DFT results

* Bi4 Sn1 Te7 (P-3m1, trigonal), (10-11) slab: r²SCAN+rVV10 surface energy σ 0.5 J m⁻²
* ordered HgTe0.75Se0.25 (Pmn2_1, orthorhombic), (210) slab: r²SCAN+rVV10 surface energy σ 0.2 J m⁻²
* N2 Pr1 Ti1 (R-3m, rhombohedral), (10-11) slab: r²SCAN surface energy σ 1.1 J m⁻²
* Fe3 Rh1 (P4/mmm, tetragonal), (114) slab: r²SCAN surface energy σ 2.6 J m⁻²
* Ni4 O8 Sr1 (R-3m, rhombohedral), (0001) slab: r²SCAN+U surface energy σ 0.8 J m⁻²
* Rb2In2As2O (P63/mmc), (0001) surface: r²SCAN+rVV10 (remark: may be polar) surface energy σ 0.9 J m⁻²
* Ga1 Mn1 Zn1 (P6_3/mmc, hexagonal), (21-30) slab: r²SCAN surface energy σ 1.1 J m⁻²
* half-Heusler TiCoSb, (110) slab, NSP calculation: r²SCAN surface energy σ 1.9 J m⁻²
* marcasite RuP2, (110) slab: r²SCAN surface energy σ 2.0 J m⁻²
* Sb2 Ti1 (I4/mcm, tetragonal), (101) slab: r²SCAN surface energy σ 0.9 J m⁻²
* B2 RuGa, (211) slab: r²SCAN surface energy σ 2.2 J m⁻²
* L10 NiPt (P4/mmm), (201) surface: r²SCAN surface energy σ 2.0 J m⁻²
* LiP (P21/c), (10-1) surface: r²SCAN surface energy σ 0.4 J m⁻²
* Rh2O3(II)-type Al2O3, (100) slab: r²SCAN surface energy σ 1.6 J m⁻²; vs experiment: Al2O3 (phase not stated): mean surface energy = 0.905 J/m² (face)
* B16 Co5 (Pmma, orthorhombic), (011) slab, NSP calculation: r²SCAN surface energy σ 2.5 J m⁻²
* B1 Pd2 Sc1 (P6_222, hexagonal), (20-21) slab: r²SCAN surface energy σ 1.9 J m⁻²